Simulation summary

Calculations on cyclo[CH2CH2CH2CH2CH2] adsorbed on Si-terminated Mo5Si3(110) with optB88-vdW//rev-vdW-DF2 (remark: the same calculation in rev-vdW-DF2 missed its lab check on binding energies) yield a ΔG of adsorption at 200 °C and a pressure of 10 Pa, harmonic adsorbate model of 0.59 eV, a ΔG of adsorption at 300 °C and a pressure of 10 Pa, harmonic adsorbate model of 0.82 eV and a ΔG of adsorption at 400 °C and a pressure of 10 Pa, harmonic adsorbate model of 1.04 eV. Calculations on SiBrI3(ads) on TiSi2(021) (C49 structure, Si termination, a < c < b) with r²SCAN+rVV10//rev-vdW-DF2 (remark: the same calculation in rev-vdW-DF2 missed its lab check on binding energies; some starts fell apart, so it may be short-lived) yield a ΔG of adsorption at 200 °C and a pressure of 10 Pa, harmonic adsorbate model of 0.78 eV, a ΔG of adsorption at 300 °C and a pressure of 10 Pa, harmonic adsorbate model of 1.05 eV and a ΔG of adsorption at 400 °C and a pressure of 10 Pa, harmonic adsorbate model of 1.32 eV. Calculations on CH3F adsorbed on CoSi2(110) exposing both Co and Si atoms with r²SCAN+rVV10//rev-vdW-DF2 (remark: the same calculation in rev-vdW-DF2 missed its lab check on binding energies) yield a ΔG of adsorption at 200 °C and a pressure of 10 Pa, harmonic adsorbate model of 0.65 eV, a ΔG of adsorption at 300 °C and a pressure of 10 Pa, harmonic adsorbate model of 0.84 eV and a ΔG of adsorption at 400 °C and a pressure of 10 Pa, harmonic adsorbate model of 1.04 eV. With r²SCAN+rVV10//rev-vdW-DF2, we obtain for Cu(dmap)2 adsorbed on Al/Cu-terminated θ-CuAl2(101) (dmap: 1-dimethylamino-2-propoxide) (remark: the same calculation in rev-vdW-DF2 missed its lab check on binding energies; a bond is so stretched that an adsorbate may be little more than its pieces; some starts fell apart, so it may be short-lived) a ΔG of adsorption at 200 °C and a pressure of 10 Pa, harmonic adsorbate model of -2.84 eV, a ΔG of adsorption at 300 °C and a pressure of 10 Pa, harmonic adsorbate model of -2.56 eV and a ΔG of adsorption at 400 °C and a pressure of 10 Pa, harmonic adsorbate model of -2.28 eV. With optB88-vdW//rev-vdW-DF2, we obtain for the cyclic surface species cyclo[CH(CH2CH3)CH2CH2CH2CH2] on the mixed aluminum/ruthenium-terminated RuAl(110) face (remark: the same calculation in rev-vdW-DF2 missed its lab check on binding energies) a ΔG of adsorption at 200 °C and a pressure of 10 Pa, harmonic adsorbate model of 0.17 eV, a ΔG of adsorption at 300 °C and a pressure of 10 Pa, harmonic adsorbate model of 0.45 eV and a ΔG of adsorption at 400 °C and a pressure of 10 Pa, harmonic adsorbate model of 0.71 eV. Calculations on SiH2Cl2 adsorbed on the Rh(100) surface with optB88-vdW//rev-vdW-DF2 (remark: the same calculation in rev-vdW-DF2 missed its lab check on binding energies; some starts fell apart, so it may be short-lived) yield a ΔG of adsorption at 200 °C and a pressure of 10 Pa, harmonic adsorbate model of 0.47 eV, a ΔG of adsorption at 300 °C and a pressure of 10 Pa, harmonic adsorbate model of 0.70 eV and a ΔG of adsorption at 400 °C and a pressure of 10 Pa, harmonic adsorbate model of 0.93 eV. Calculations on adsorbed Al(CH3O)(CH3)2 on the Al-terminated ZrAl3(110) slab in the D0₂₃ structure with RPBE//rev-vdW-DF2 (remark: the same calculation in rev-vdW-DF2 missed its lab check on binding energies; some starts fell apart, so it may be short-lived) yield a ΔG of adsorption at 200 °C and a pressure of 10 Pa, harmonic adsorbate model of 0.50 eV, a ΔG of adsorption at 300 °C and a pressure of 10 Pa, harmonic adsorbate model of 0.79 eV and a ΔG of adsorption at 400 °C and a pressure of 10 Pa, harmonic adsorbate model of 1.08 eV. With rev-vdW-DF2, we obtain for surface-bound HCN on aluminum-terminated NiAl(100) (remark: this method missed its lab check on binding energies) a ΔG of adsorption at 200 °C and a pressure of 10 Pa, harmonic adsorbate model of -1.19 eV, a ΔG of adsorption at 300 °C and a pressure of 10 Pa, harmonic adsorbate model of -0.93 eV and a ΔG of adsorption at 400 °C and a pressure of 10 Pa, harmonic adsorbate model of -0.67 eV. Calculations on SiBr2 adsorbed on Si-terminated HfSi(210) (axes b < c < a) with optB88-vdW//rev-vdW-DF2 (remark: the same calculation in rev-vdW-DF2 missed its lab check on binding energies; some starts fell apart, so it may be short-lived) yield a ΔG of adsorption at 200 °C and a pressure of 10 Pa, harmonic adsorbate model of -1.55 eV, a ΔG of adsorption at 300 °C and a pressure of 10 Pa, harmonic adsorbate model of -1.29 eV and a ΔG of adsorption at 400 °C and a pressure of 10 Pa, harmonic adsorbate model of -1.04 eV. With optB88-vdW//rev-vdW-DF2, we obtain for SiF3N(CH3)2 adsorbed on Ni/Si-terminated NiSi(010) (axes b < a < c) (remark: the same calculation in rev-vdW-DF2 missed its lab check on binding energies) a ΔG of adsorption at 200 °C and a pressure of 10 Pa, harmonic adsorbate model of 0.74 eV, a ΔG of adsorption at 300 °C and a pressure of 10 Pa, harmonic adsorbate model of 1.01 eV and a ΔG of adsorption at 400 °C and a pressure of 10 Pa, harmonic adsorbate model of 1.28 eV. With rev-vdW-DF2, we obtain for CH2CCHCCH adsorbed on Sc/Si-terminated ScSi(010) (axes c < a < b) (remark: this method missed its lab check on binding energies) a ΔG of adsorption at 200 °C and a pressure of 10 Pa, harmonic adsorbate model of -2.15 eV, a ΔG of adsorption at 300 °C and a pressure of 10 Pa, harmonic adsorbate model of -1.84 eV and a ΔG of adsorption at 400 °C and a pressure of 10 Pa, harmonic adsorbate model of -1.53 eV. Calculations on HfBr4 adsorbed on Hf/N-terminated HfN(100) with optB88-vdW//rev-vdW-DF2 (remark: the same calculation in rev-vdW-DF2 missed its lab check on binding energies) yield a ΔG of adsorption at 200 °C and a pressure of 10 Pa, harmonic adsorbate model of -3.20 eV, a ΔG of adsorption at 300 °C and a pressure of 10 Pa, harmonic adsorbate model of -2.91 eV and a ΔG of adsorption at 400 °C and a pressure of 10 Pa, harmonic adsorbate model of -2.63 eV.